| crystal | space group | measured | theory | bulk modulus B [GPa] |
|---|---|---|---|---|
| tetragonal Co4Pt5Ni4 | I4/m | - | PET-OMat-S (machine-learned potential) | 191 |
| monoclinic HgZnSTe | P2 | - | rVV10 | 32 |
| monoclinic Hf4Se7S | Pm | - | r2SCAN+D3(BJ) | 34 |
| tetragonal MnAgIn2Se4 | I-42m | - | MACE-MPA-0 (machine-learned potential) | 35 |
| rhombohedral ScIn3Si4O14 | R-3m | - | PBEsol | 248 |
| orthorhombic VMo | Pmmn | - | HSE06 | 250 |
| orthorhombic IrPTe | Pca21 | - | PET-OMAD-S (machine-learned potential) | 157 |
| orthorhombic Cr2NiB2 | Immm | - | PBEsol | 305 |
| orthorhombic Y3AgPd2Si2Ge | Amm2 | - | PET-OMat-S (machine-learned potential) | 95 |
| molybdenum (Mo) | - | bulk modulus 273 GPa (bcc, 298 K) | HSE06 | 289 |
| monoclinic InGa2Al3P6 | C2 | - | PET-OMAD-S (machine-learned potential) | 78 |
| hexagonal YTlSSe | P63mc | - | SevenNet-0 (machine-learned potential) | 40 |